2H-MoS2 (space group P63/mmc) doped with 2.3×10²¹ cm⁻³ rhenium occupying 12.5% of the molybdenum sites, layered crystal in bulk form, neutral dopant superlattice, r2SCAN+rVV10 cell parameters of the undoped host, SOC excluded | TASK on r²SCAN+rVV10 geometries (remark: the same calculation in HSE06 missed its lab check) | optical effective mass along the c axis (undoped host, rigid bands, same electron concentration): 1.93 mₑ | m*_opt ⊥ c (undoped host, rigid bands, same n): 0.685 mₑ